Simulation summary

[r2SCAN+rVV10] CuSbSe3 (Cmc21): L* = 60, a* = 10, color parameter b* = -5, metric chroma C*_ab = 11
[r2SCAN] tetragonal V3P (I-4, tetragonal): L* = 81, a* = 0.00, color parameter b* = 3, metric chroma C*_ab = 3
[r2SCAN] monoclinic Ba3RhAu (P2_1/m, monoclinic): L* = 72, a* = -1, color parameter b* = 2, metric chroma C*_ab = 3
[r2SCAN] tetragonal LaZn9Al2 (I4_1/amd, tetragonal): L* = 87, a* = 0.00, color parameter b* = 0.00, metric chroma C*_ab = 0.00
[r2SCAN] hexagonal PtAlO2 (P6_3/mmc, hexagonal): L* = 62, a* = 8, color parameter b* = -1, metric chroma C*_ab = 8
[r2SCAN] Mg5Ga3 (I4/mcm): L* = 90, a* = 1, color parameter b* = 0.00, metric chroma C*_ab = 1
[r2SCAN] Ca2Ni2Al3 (C2/m): L* = 76, a* = 0.00, color parameter b* = 3, metric chroma C*_ab = 3
[r2SCAN] rhombohedral La2RuZn3 (R-3m, rhombohedral): L* = 82, a* = -1, color parameter b* = 0.00, metric chroma C*_ab = 1
[r2SCAN] Y2Ru2Al (C2/c): L* = 79, a* = 1, color parameter b* = 0.00, metric chroma C*_ab = 1
[r2SCAN] hexagonal Ta4GaSiC2 (P-6m2, hexagonal): L* = 77, a* = 2, color parameter b* = 7, metric chroma C*_ab = 7
[r2SCAN] tetragonal TaVMo6 (P4/mmm, tetragonal): L* = 81, a* = 0.00, color parameter b* = 0.00, metric chroma C*_ab = 0.00
[r2SCAN] tetragonal GdCr2Si2 (I4/mmm, tetragonal): L* = 76, a* = 3, color parameter b* = 5, metric chroma C*_ab = 6
[r2SCAN] tetragonal Sr2Pt4GeSb3 (P-4m2, tetragonal): L* = 76, a* = -1, color parameter b* = 11, metric chroma C*_ab = 11
[r2SCAN] tetragonal Zr4InBi2 (I-42d, tetragonal): L* = 73, a* = 2, color parameter b* = 1, metric chroma C*_ab = 2
[r2SCAN] Pd4Ag3Al (I4/mmm): L* = 82, a* = 0.00, color parameter b* = 4, metric chroma C*_ab = 4
[r2SCAN] orthorhombic Sr2NiPdIn4 (Amm2, orthorhombic): L* = 77, a* = -1, color parameter b* = -1, metric chroma C*_ab = 2
[r2SCAN] tetragonal CrFeAl (I4mm, tetragonal): L* = 79, a* = -1, color parameter b* = 3, metric chroma C*_ab = 3
[r2SCAN] Mg3AuAl3Si2 (P-62m): L* = 81, a* = 6, color parameter b* = -1, metric chroma C*_ab = 6
[r2SCAN] hexagonal Ti4AlC2Bi (P-6m2, hexagonal): L* = 75, a* = 3, color parameter b* = 7, metric chroma C*_ab = 7
[r2SCAN] Mg4NiZn3 (P4/mmm): L* = 91, a* = 0.00, color parameter b* = 2, metric chroma C*_ab = 2
[r2SCAN] hexagonal Mg2Ni3In3 (P6_3/mcm, hexagonal): L* = 80, a* = 7, color parameter b* = -2, metric chroma C*_ab = 7
[r2SCAN] BaMnAgP (P4/nmm): L* = 64, a* = 1, color parameter b* = -3, metric chroma C*_ab = 3
[r2SCAN+rVV10] orthorhombic Y2ScTe3 (Immm, orthorhombic): L* = 52, a* = 33, color parameter b* = 10, metric chroma C*_ab = 34
[r2SCAN] tetragonal La2ZrIr4Ge3 (P-4m2, tetragonal): L* = 72, a* = -1, color parameter b* = -2, metric chroma C*_ab = 2
[r2SCAN+rVV10] orthorhombic SrCa3Pd (Pmn2_1, orthorhombic): L* = 87, a* = -1, color parameter b* = 9, metric chroma C*_ab = 9
[r2SCAN] La2Ir3PdGe4 (P-4m2): L* = 73, a* = 4, color parameter b* = 7, metric chroma C*_ab = 8
[r2SCAN] orthorhombic La3Tl5 (Cmcm, orthorhombic): L* = 79, a* = 0.00, color parameter b* = 4, metric chroma C*_ab = 4
[r2SCAN] BaCuAuGe2 (I-4m2): L* = 72, a* = 2, color parameter b* = -3, metric chroma C*_ab = 3
[r2SCAN] tetragonal ordered NiIn0.2Al0.8 (P4/mmm, tetragonal): L* = 70, a* = -6, color parameter b* = -9, metric chroma C*_ab = 10
[r2SCAN] tetragonal CaCu2Al9 (I4_1/amd, tetragonal): L* = 91, a* = 0.00, color parameter b* = 2, metric chroma C*_ab = 2
[r2SCAN] orthorhombic ordered Ba0.5Ca0.5Mg3 (Amm2, orthorhombic): L* = 89, a* = -1, color parameter b* = 5, metric chroma C*_ab = 5
[r2SCAN] tetragonal NbZnAl2 (I-4m2, tetragonal): L* = 72, a* = 0.00, color parameter b* = -2, metric chroma C*_ab = 2